Computed values

We ran r2SCAN+U on infinite-layer LaNiO$_2$ and found that its bulk over shear modulus is 2.16, its longitudinal sound speed is 5.91 km/s, its transverse sound speed is 3.16 km/s, its mean sound speed is 3.53 km/s, its Debye temperature is 445 K and its minimum lattice thermal conductivity is 1.2 W/(m K).